Calculated properties

According to MACE-MPA-0 (machine-learned potential), a (100)-oriented surface of silver copper tin telluride Ag2CuSnTe4 [I-42m] (9.2 Å film) has a surface energy γ of 0.36 J/m^2.
At the vdW-DF2 level, a (110)-oriented surface of rubidium cobalt nickel sulfide Rb2Co2NiS4 [Fmmm] (4.9 Å film) (remark: doubtful: it includes the strain energy of another functional's geometry) shows a surface energy γ of 0.61 J/m^2.
At the DFT-HSE06 level, a (010)-oriented surface of Fe-Al compound Fe3Al2 [Fdd2] (12.3 Å film) (remark: doubtful: it includes the strain energy of another functional's geometry) shows a surface energy γ of 1.75 J/m^2.
According to mBEEF, a (100)-oriented surface of GaSr2SbP [P21/m] (7.0 Å film) (remark: doubtful: it includes the strain energy of another functional's geometry) has a surface energy γ of 0.30 J/m^2.
According to vdW-DF3-opt2, a (11-20)-oriented surface of CaGeO3 [R-3] (5.2 Å film) (remark: doubtful: it includes the strain energy of another functional's geometry) has a surface energy γ of 0.92 J/m^2.
At the PET-OMat-S (machine-learned potential) level, a (010)-oriented surface of La-Pd-Cu compound La2PdCu [Amm2] (7.9 Å film) shows a surface energy γ of 0.85 J/m^2.
At the DFT (LDA) level, a (100)-oriented surface of magnesium zinc tungsten nitride MgZn2WN4 [I-42m] (11.7 Å film) (remark: doubtful: it includes the strain energy of another functional's geometry) shows a surface energy γ of 2.38 J/m^2.
At the mBEEF level, a (100)-oriented surface of Zr-Ag-Al compound Zr2AgAl [I4/mmm] (4.3 Å film) (remark: doubtful: it includes the strain energy of another functional's geometry) shows a surface energy γ of 1.58 J/m^2.